First-principles data

Compound	Symmetry	Case	Method	Result	expt.
FeCo₂Ni	P4mm	-	GGA-PBEsol	lattice parameter a 2.459 Å; cell parameter along the c axis 7.006 Å; crystallographic density Dx 9.111 g/cm^3; mean NN distance 2.439 Å; minimum interatomic distance 2.419 Å	-
Sr₂Pt₃AgSn₄	P4̄m2	Ni dopant on a Pt site (4-fold site), 1 in 12	HSE	substitution energy 1.31 eV	-
PdSnSe₄	-	freestanding sheet	HISS	CBM depth below vacuum 5.07 eV	-
As₂Se₃	C2/m	-	LDA	theoretical band gap 0.51 eV	As2Se3 (amorphous): optical gap 1.76 eV (Tauc plot)